compound; space group; case; theory; remark; result
Mo2CoNi; I4/mmm; (100) surface, 3.7 Å film; SCAN+rVV10; doubtful; vacuum work function 4.3 eV
In7GeN6As2; P1; pair arrangement: intermediate; SevenNet-0 (machine-learned potential); -; defect pairing energy (negative when pairing is favourable) -0.190 eV
Mo5CrTa4C4N6; P3m1; distant dopant pair; r2SCAN meta-GGA; -; density of states within about 0.4 eV of the Fermi energy 0.249 states/eV per atom
Ir8Nb; I4/mmm; -; DFT (PBEsol); -; "density of states within about 0.2 eV of the Fermi energy 0.853 states/eV per atom; isotropic shear modulus μ (Hill approximation) 222.9 GPa; Young's modulus E in the Hill approximation 555.2 GPa; stiffness matrix element C11 688.0 GPa; stiffness matrix element C12 148.2 GPa; stiffness matrix element C13 254.2 GPa"
Ta2Si; I4/mcm; K substituting for Ta, 1 in 16; r2SCAN meta-GGA; -; density of states within about 0.4 eV of the Fermi energy 0.524 states/eV per atom
ZrHfBa3O7; Cmcm; -; vdW-DF-cx; -; calculated electronic band gap 3.3 eV
Al2GaInBSb5; Cm; -; DFT-LDA; doubtful: it includes the strain energy of another functional's geometry; InGaAl3Sb5–InGaB3Sb5 mixing energy (Cm endmembers as reference) 34.58 meV atom⁻¹
Hf4ZrSe6Te4; P3m1; As substituting for Te (site 2 of 4), 1 in 12; HSE06+D3(BJ); -; density of states within about 0.4 eV of the Fermi energy 0.106 states/eV per atom
AlCuCoRu(110); F-43m; 8.2-Å-thick slab; DFT (PBEsol); -; vacuum work function 4.7 eV
MgZr3Ir2NiAlGa; Pm; -; optB88-vdW; doubtful: it includes the strain energy of another functional's geometry; MgZr3Ir2NiAl2–MgZr3Ir2NiGa2 mixing energy (Amm2 endmembers as reference) -0.314 meV atom⁻¹
wurtsalt ZnZrN2; P3m1; (11-20) surface, 4.9 Å film; r2SCAN meta-GGA; -; specific surface energy 1.7 J m⁻²
GaPt3(101); I4/mcm; 6.7-Å-thick slab; TM; -; density of states within about 0.2 eV of the Fermi energy 0.848 states/eV per atom